OH-terminated α-cristobalite SiO2(101) bearing 4.9 single Si–OH groups per square nanometer, C atom (in a molecule with no bond to the surface; bonded to H, 2 C and Ir; C-C 1.43 Å, C-Ir 2.27 Å; one of 4 alike) of intact adsorbed (1,5-cyclooctadiene)(ethylcyclopentadienyl)iridium, at a coverage of 0.61/nm² | PBEsol ΔSCF on r²SCAN+rVV10 geometries (remark: not checked against measurements) | core-level C 1s binding-energy shift (relative to C bonded to H, 2 C and Ir in gaseous Ir(EtCp)(cod), a mean over 4 such atoms) 0.12 eV
fluorinated monoclinic HfO2(001) surface with 7.6 bridging F atoms per nm², C atom (in C2H5O; bonded to 3 H and C) of reacted Si(OEt)4 (split into C6H15O3Si (on Hf and O) and C2H5O (on Hf)), at a coverage of 0.95/nm² | PBEsol ΔSCF on r²SCAN+rVV10 geometries (remark: not checked against measurements; one of several forms of this termination; the surface is metastable, as it has a lower form; other products may be lower) | core-level C 1s binding-energy shift (relative to C bonded to 3 H and C in gaseous Si(OEt)4) -0.28 eV
Mo(110)-(2×1) with 0.5 ML of O in threefold hollow sites, C atom (in C2H6N; bonded to 3 H and N; one of 2 alike) of reacted ZrCp(NMe2)3 (split into C9H17N2Zr (on Mo and O) and C2H6N (on Mo)), at a coverage of 0.89/nm² | RPBE ΔSCF on r²SCAN+rVV10 geometries (remark: not checked against measurements; other products may be lower) | core-level C 1s binding-energy shift (relative to C bonded to 3 H and N in gaseous ZrCp(NMe2)3, after adding the adsorbate-free surface's work function) -0.55 eV
clean Pd(111), C atom (in C2H5Ga; bonded to 3 H and C) of reacted GaEt3 (split into C2H5Ga (on Pd) and 2 × C2H5 (on Pd)), at a coverage of 0.95/nm² | PBEsol ΔSCF on r²SCAN+rVV10 geometries (remark: not checked against measurements; other products may be lower; a charge-transfer final state, so the main line may lie higher) | core-level C 1s binding-energy shift (relative to C bonded to 3 H and C in gaseous GaEt3, after adding the adsorbate-free surface's work function) -0.35 eV
gaseous methylsilane (SiH3Me), C atom (bonded to 3 H and Si), isolated molecule | all-electron r²SCAN ΔSCF on r²SCAN+rVV10 geometries | core-level C 1s binding-energy shift (relative to C bonded to 4 H in gaseous CH4) -0.43 eV
hydroxylated MgO(111), with 13.1 bridging OH per nm², C atom (in C5H5MgO3; bonded to H and 2 C; C-C 1.36 to 1.50 Å) of the adsorbed product of the step O-Mg(C5H5)* + O3 → O-Mg(C5H5O3)* (earlier: MgCp2 binds at O-H and loses Cp as CpH), coverage 1.09 per nm² | HSE06 ΔSCF on r²SCAN+rVV10 geometries (remark: not checked against measurements; the product may have lower forms) | core-level C 1s binding-energy shift (relative to C bonded to H, 2 C and Mg in gaseous MgCp2) -3.09 eV
amorphous Si3N4 surface with 4.3 NH2 and 4.3 NH groups per nm², C atom (in a molecule with no bond to the surface; bonded to 3 H and Si; one of 6 alike) of intact adsorbed SiMe3(NHSiMe3), at a coverage of 0.86/nm² | PBEsol ΔSCF on r²SCAN+rVV10 geometries (remark: not checked against measurements; one small patch, and a learned potential made the glass; the surface is metastable, as it has a lower form) | core-level C 1s binding-energy shift (relative to C bonded to 3 H and Si in gaseous SiMe3(NHSiMe3)) -1.36 eV
bare diamond(100) with an (2×1) reconstruction of symmetric dimers, C atom (bonded to 3 H and C; C-C 1.51 Å) of intact adsorbed acetylacetone (enol), at a coverage of 0.99/nm² | HSE06 ΔSCF on r²SCAN+rVV10 geometries (remark: not checked against measurements; at best metastable, as a reacted form is lower) | core-level C 1s binding-energy shift (relative to C bonded to 3 H and C in gaseous Hacac, 1.50 Å from its heavy neighbour) -1.23 eV